Calculated properties

We ran HSE06 on a Si atom (bonded to 3 O at 1.58 to 1.79 Å and 1 C at 1.94 Å; bonded to the added C; 2.5 Å into the amorphous SiO2 from the interface at the C face (000-1) of 4H-SiC) at interstitial C (charge +2; 1.0 Å into the amorphous SiO2 from the interface at the C face (000-1) of 4H-SiC) in a stack of SiO2 on the polar faces of 4H-SiC (model 3) (remark: one small model of the interface; atoms move off their sites; a lower structure may be missing) and found that its IAO atomic charge of silicon in the electronic ground state is 1.66 e.
We ran HSE06 (relaxed in HSE06) on oxygen interstitial defect in amorphous In-Ga-Zn oxide of metal composition In:Ga:Zn = 3:2:1 (at a site where it rests at charge 0 as a peroxide ion, with O bonded to Zn at 2.10 Å, In at 2.13 Å, In at 2.37 Å, and O bonded to Ga at 2.08 Å, In at 2.27 Å, In at 2.58 Å) (remark: a learned potential made the glass; not checked against measurements, and a related check on crystals missed; one site in one model) and found that its charge-state transition level (0/-) under the CBM is 0.21 eV, its charge-state transition level (-/2-) under the CBM is 1.31 eV, its charge-state transition level (0/2-) referenced to the VBM is 1.53 eV, its charge-state transition level (0/-) referenced to the VBM is 2.08 eV and its charge-state transition level (-/2-) referenced to the VBM is 0.98 eV.